Q: What does TASK give for substitutional Si on the C site near the SiO2/4H-SiC(11-20) interface (0.3 Å into the 4H-SiC from interface 2, at a site bonded to 1 O + 3 Si) (remark: one site in one model; shallow levels aren't counted; includes a wider rearrangement of the stack; its depth differs with its charge)?
A: The stable charge state q at EF = EV (4H-SiC) is 2 e and the defect charge state with the Fermi level at the conduction band edge of 4H-SiC is 0.00 e.

Task: estimate the hybrid DFT (HSE06) result for interstitial H near the interface of Al2O3 on 4H-SiC(0001) (4.8 Å into the 4H-SiC from interface 2, the C face, (000-1), of 4H-SiC against Al2O3, bonded to 1 C + 1 Si at charge +1, bonded to 3 Si at charge -1) (remark: one site in one model; shallow levels aren't counted).
Answer: stable charge state q at EF = EV (4H-SiC) 1 e and defect charge state with the Fermi level at the conduction band edge of 4H-SiC -1 e